cubic Ca3GaO (No. 221), +1.6% biaxial (001) strain at constant perpendicular cell length by r2SCAN+rVV10 -> D(E) averaged from about 0.2 eV below to about 0.2 eV above EF 0.646 states/eV per atom, E_strain 3.827 meV atom⁻¹, average of the two in-plane principal stresses (tension taken as positive) 1.913 GPa
tetragonal Mn2Fe2Ni (No. 107), uniaxial strain ∥ [001]: -0.5% by DFT-r2SCAN -> D(E) averaged from about 0.2 eV below to about 0.2 eV above EF 0.586 states/eV per atom, electron spin polarization in an energy window around EF -52.25 %, maximum site-projected spin moment 3.855 Bohr magnetons, E_strain -0.003 meV atom⁻¹, uniaxial tensile stress (negative in compression) -0.061 GPa
hexagonal LaRh2Zn3 (No. 191) by r2SCAN+SOC -> D(E) averaged from about 0.2 eV below to about 0.2 eV above EF 0.469 states/eV per atom
tetragonal SrHg3Ga (No. 107), uniaxial strain ∥ [100]: +1.5% by HSEsol -> D(E) averaged from about 0.2 eV below to about 0.2 eV above EF 0.368 states/eV per atom, E_strain 1.086 meV atom⁻¹, uniaxial tensile stress (negative in compression) 0.858 GPa